UFeSi2 in P21/m, species: ice, start: crystal | GGA-PBE (remark: the crystal is unstable) | exothermicity of the reaction with ice 2.43 eV per molecule
UPtAs in P63/mmc | r2SCAN meta-GGA | exothermicity of the reaction with ice 1.89 eV per molecule
UPS in I4mm | r2SCAN meta-GGA | exothermicity of the reaction with ice 0.83 eV per molecule
U2Zr2C3N in R-3m | r2SCAN meta-GGA (remark: the crystal is unstable) | exothermicity of the reaction with ice 3.52 eV per molecule
UNi2P2 in I4/mmm | r2SCAN meta-GGA (remark: the crystal is unstable) | exothermicity of the reaction with ice 1.10 eV per molecule
U2CN in I41/amd | r2SCAN+rVV10 (remark: the crystal is unstable) | exothermicity of the reaction with ice 3.63 eV per molecule
UNSe in P4/nmm | r2SCAN meta-GGA | exothermicity of the reaction with ice 0.91 eV per molecule
UZrN2 in R-3m | r2SCAN meta-GGA | exothermicity of the reaction with ice 1.94 eV per molecule
UWB4 in Pbam | r2SCAN meta-GGA | exothermicity of the reaction with ice 1.94 eV per molecule
U2MoOsC4 in Pmn21 | r2SCAN meta-GGA (remark: the crystal is unstable) | exothermicity of the reaction with ice 3.35 eV per molecule
U3TiGe5 in P63/mcm | r2SCAN meta-GGA | exothermicity of the reaction with ice 2.67 eV per molecule
UAs2 in P4/nmm | r2SCAN meta-GGA | exothermicity of the reaction with ice 1.29 eV per molecule